Computed values

[transition-state theory on HSE06-D3(BJ)//r2SCAN+rVV10 (no better than guessing on published processes)] Cu2O(100) with 5.6 bridging OH per nm² (a model of copper's native oxide) versus amorphous SiO2 with 4.1 OH per nm², initial uptake of trichloro(cyclopentadienyl)hafnium with no inhibitor, precursor at 10 Pa (remark: r2SCAN+rVV10 missed its lab check on sticking probabilities; first steps on ideal surfaces, not a film's selectivity; one patch of a glass that a learned potential made; the slab has a lower form; this approach missed its lab check on selectivity; uptake on SiO2 may be too low): decades of uptake selectivity, oxidised Cu over SiO2, at 150 °C = 0.4, decades of uptake selectivity, oxidised Cu over SiO2, at 250 °C = 1.3, decades of uptake selectivity, oxidised Cu over SiO2, at 350 °C = 2.1